First-principles data

## trigonal CsKZrF₆ (space group No. 149), -3% biaxial strain parallel to (101̄0)
HSE06+BSE results
lowest direct exciton binding energy: 3.792 eV
E_X (lowest bright state): 6.104 eV
BSE refractive index at 589 nm: 1.503